{"formula": "C-type yttrium sesquioxide", "case": "substitutional nitrogen impurity at the oxygen site (N_O), charge +2, spin 1/2, about C1 symmetry, nucleus: Y with 5 O at 2.20 to 2.27 Å and 1 N at 2.30 Å, 2.3 Å from the atom with the most spin", "xc": "PBEsol on HSE06 geometries", "remark": "the isotropic part lacks core polarization", "⁸⁹Y isotropic hyperfine coupling constant [MHz]": 4.61, "Y-89 axial HFCC b (A∥ = a_iso + 2b) [MHz]": 0.29}